First-principles data

Formula & Symmetry & System & Method & Remark & Result \\
\hline
tungsten trioxide & P21/c & [001]–[010] shear strain: +3.6% & PET-OMat-S (machine-learned potential) & without LO-TO splitting & highest Γ-point phonon frequency 1006 1/cm \\
Cl3 K2 Tl1 & Immm & biaxially strained by +1.5% in the (100) plane & PBEsol & - & lowest zone-center optical phonon frequency (negative if imaginary) 45.79 1/cm \\
Lu2 Nb1 O8 P1 & P-42m & - & LDA & doubtful & directionally averaged hole effective mass (harmonic mean) 2.373 mₑ \\
B1 Ga2 P3 & Cmc21 & under uniaxial strain of -0.75% in the [010] direction & PBEsol & - & strain energy per atom 0.577 meV per atom; uniaxial stress (+ tensile, − compressive) -1.473 GPa \\
Li6 S2 Se1 & I4/mmm & biaxially strained by +1.5% in the (001) plane & PBEsol & - & mean atomic volume 16.2 Å³/atom \\
HgN2 & C2/m & - & r2SCAN & - & directionally averaged hole effective mass (harmonic mean) 0.471 mₑ \\
Pt3Ag5 & R-3m & - & PBEsol & - & ΔEf -0.01 eV atom⁻¹ \\
ordered Ga0.4Al0.6P & R3m & - & rev-vdW-DF2 & doubtful: it includes the strain energy of another functional's geometry & ΔEf -0.56 eV atom⁻¹ \\
Ge2 Pd1 Pt1 & Pmn21 & - & PBEsol & - & longitudinal sound speed in the polycrystalline material 4.498 km s⁻¹; transverse sound velocity vt of the polycrystalline aggregate 2.263 km s⁻¹; Debye temperature from elastic constants 299.8 K \\
Ag2 Co1 In1 Pd1 & P3m1 & - & LDA & - & net spin moment 0.35 Bohr magnetons per atom \\
SnGeSi4 & P3m1 & at 8 GPa & HSE06 & - & calculated lowest direct bandgap 1.137 eV \\
C1 Hf2 N3 Ta2 & P3m1 & - & PBEsol & - & near-Fermi-level density of states (DOS, window half-width ≈ 0.2 eV) 0.369 states/eV per atom; shear modulus (VRH average) 173.3 GPa; Hill Young's modulus EH 437.6 GPa; C11 576.0 GPa; C12 173.2 GPa; C13 169.1 GPa \\